Crystal; System; Functional; Remark; Log10 of the reaction probability per collision from the gas (300 °C, if the layer doesn't block it)
the reaction CH3CH(CH3)OH* → CH3C(CH3)OH* + H* on Mo(110) precovered with 1.7 PhEt per nm²; 1.75 nm² cell, PhEt: ethylbenzene; harmonic transition-state theory on RPBE//rev-vdW-DF2; "the search may have missed a lower arrangement of the layer; any barrier to entering the layer is left out; may be too fast, as any rise to the separated fragments isn't counted"; -16.6
HCOOH* → HCO* + OH* on CH2CHCH2-precovered Ir(211) (1.8 CH2CHCH2/nm²); supercell area of 1.09 nm²; harmonic transition-state theory on RPBE//rev-vdW-DF2; any barrier to entering the layer is left out; -8.2
the reaction O2* → 2 O* on Rh(211) precovered with 1.7 (Cp) per nm²; 1.78 nm² cell; harmonic transition-state theory on rev-vdW-DF2; "this method missed its lab check on clean surfaces' barriers; the search may have missed a lower arrangement of the layer; any barrier to entering the layer is left out"; 0.0
bond-breaking step HCOOH* → HCOO* + hydrogen adatom on ruthenium (0001) with a preadsorbed CO density of 5.9 nm⁻²; supercell area of 1.02 nm²; harmonic transition-state theory on r2SCAN+rVV10//rev-vdW-DF2; "the same calculation in rev-vdW-DF2 missed its lab check on clean surfaces' barriers; any barrier to entering the layer is left out"; 0.0
Si2Cl6* → SiCl2SiCl3* + Cl* on Br-precovered, Si-terminated Mo3Si(110) (5.9 Br/nm²); supercell area of 1.35 nm²; harmonic transition-state theory on RPBE//rev-vdW-DF2; "DFT didn't follow the whole path; may be too fast, as any rise to the separated fragments isn't counted"; -28.5